{"compound": "Y3Mg3IrCuAu", "space_group": "P-6, #174", "system": "193Ir Mössbauer effect", "method": "r2SCAN", "isomer shift against Ir metal (Ir) [mm/s]": 2.15}
{"compound": "Rb2HgNp3O12", "space_group": "C2/m", "method": "HSE06", "calculated least direct gap [eV]": 2.74}
{"compound": "KCaSiO3(OH)", "space_group": "P21, #4", "method": "r2SCAN", "electron density of states mass [m_e]": 0.51, "effective density of conduction states at 300 K [per cm³]": 9.3e+18, "distance to the next conduction band [eV]": 1.32, "hole mass [m_e]": 2.6, "hole density of states mass [m_e]": 7.0, "effective density of valence states at 300 K [per cm³]": 4.7e+20}
{"compound": "Sc3MgRh", "space_group": "C2/m, #12", "method": "r2SCAN", "net magnetic moment [μB/atom]": 0.2}